Calculated properties

At the HSE06 hybrid DFT level, an O vacancy with added N near the interface of amorphous Al2O3 on amorphous InGaZnO4 (2.4 Å into the amorphous InGaZnO4 from interface 1) (remark: one site in one model; shallow levels aren't counted; includes a wider rearrangement of the stack; a more oxidized form may be more stable) shows a stable charge with the Fermi level at the VBM of amorphous InGaZnO4 of 5 e.
According to TASK, In_Si defect near the interface between amorphous SiO$_2$ and the amorphous InGaZnO$_4$ beneath it (a-SiO$_2$ side, 0.2 Å from interface 1, site with 4 O nearest neighbors) (remark: one site in one model; shallow levels aren't counted) has a stable charge with the Fermi level at the VBM of amorphous InGaZnO4 of 0.00 e and a stable charge with the Fermi level at the CBM of amorphous InGaZnO4 of -1 e.